PBE+D3(BJ) gives a sheet of AlVSe2S2 (Pm) (1 layer) (remark: doubtful) a N(E) within ~0.2 eV of EF of 0.388 states/eV per atom and a spin polarization P close to the Fermi level of 40.22 %.